First-principles data

Within PBEsol, wurtzite AlN with B on 4.17% of the cation sites ((0001) film at -2% biaxial strain, one quasi-random Al46B2N48 cell) (remark: not checked against measurements) is found to have a static permittivity perpendicular to c (at fixed strain) of 8.11 and a static permittivity along c (at fixed strain) of 9.58.

the reaction Ir(Me-amd)(CO)2(g) + SiH2Cl2(g) → IrSi(s) + 1/2 CH3CHNCH3(g) + 1/2 CH3NCCH2(g) + CH2NH(g) + 2 CO(g) + 2 HCl(g) (Me-amd: N,N'-dimethylacetamidinate) was studied in CCSD(T) with measured sublimation enthalpies and rev-vdW-DF2's formation energy of the solid, where its reaction enthalpy at 298 K equals 2.49 eV.

Within HSE06 (relaxed in HSE06), a substitutional fluorine impurity (F_O) in amorphous InGaZnO4 (at an O site originally bonded to Ga at 1.92 Å, Zn at 1.94 Å, Zn at 1.99 Å, Zn at 2.06 Å) (remark: a learned potential made the glass; not checked against measurements; one site in one model) is found to have a transition level below conduction band (+1/-1) of -0.74 eV.

Within r2SCAN+rVV10, the 180° DW on (10-10) in wurtzite-type MgS (the zigzag inversion boundary IDB*, at -3% biaxial strain across the polar axis) is found to have a mean bond length of Mg (inside a domain) of 2.419 Å, a mean bond length of Mg (at the wall) of 2.412 Å and a mean bond length of Mg (at the moving wall's transition state) of 2.395 Å.